r2SCAN+U predicts that spinel cadmium chromite (space group Fd-3m) has a formation energy of -2.12 eV atom⁻¹. DFT-r2SCAN gives orthorhombic Gd$_3$Ni$_2$Ga$_9$ (space group Immm) a formation energy of -0.60 eV atom⁻¹. r2SCAN+rVV10 gives antifluorite sodium oxide a formation energy of -1.38 eV atom⁻¹. As measured, it has a formation enthalpy of -417.98 kJ/mol (γ, 298.15 K). HSE06+D3 predicts that Yb3Ga5O12 (space group Ia-3d) has a formation energy of -2.66 eV atom⁻¹. DFT-r2SCAN predicts that monoclinic AgCdInS$_3$ (space group P2$_1$) has a formation energy of -0.65 eV atom⁻¹. r2SCAN+rVV10 predicts that rhombohedral Ti$_8$O$_{13}$ (space group R-3) has a formation energy of -3.23 eV atom⁻¹. DFT-r2SCAN predicts that tetragonal UMgPd$_6$ (space group P4/mmm) has a formation energy of -0.61 eV atom⁻¹. DFT-HSE06 predicts that monoclinic NaSr$_7$Ag$_8$(AsO$_4$)$_8$ (space group Cm) has a formation energy of -1.62 eV atom⁻¹. DFT-r2SCAN predicts that orthorhombic LiHf$_4$N$_5$ (space group Immm) has a formation energy of -1.83 eV atom⁻¹. DFT-r2SCAN predicts that β-Rh$_2$As has a formation energy of -0.42 eV atom⁻¹. DFT-r2SCAN gives trigonal Ru$_{15}$B$_{24}$P (space group P3m1) a formation energy of -0.23 eV atom⁻¹. DFT-r2SCAN gives monoclinic Co$_2$PS$_3$ (space group P2$_1$) a formation energy of -0.50 eV atom⁻¹. DFT-r2SCAN predicts that tetragonal La$_2$CuAl$_7$ (space group P4mm) has a formation energy of -0.46 eV atom⁻¹. DFT-HSE06 gives BaSi2-type barium digermanide a formation energy of -0.57 eV atom⁻¹. DFT-r2SCAN predicts that rhombohedral ordered Mg$_{0.5}$Cd$_{0.5}$O (space group R-3m) has a formation energy of -2.07 eV atom⁻¹. DFT-r2SCAN gives Sc3RhZn2 (space group Cmmm) a formation energy of -0.62 eV atom⁻¹.